Calculated properties

We ran hybrid DFT (HSE06) on phosphorus replacing gallium (P_Ga) in zinc-blende AsGa (F4̄3m, no. 216) (charge +1, spin 1/2, about C3v symmetry, nucleus: As with 4 Ga at 2.45 to 2.46 Å, 3.99 Å from the atom with the most spin, mean of 6 alike) (remark: the isotropic part lacks core polarization; in a test radical the isotropic part was over 25% off the all-electron value) and found that its Fermi contact hyperfine constant of ⁷⁵As is 44.5 MHz and its ⁷⁵As anisotropic hyperfine constant b (A∥ = a + 2b) is 3.32 MHz.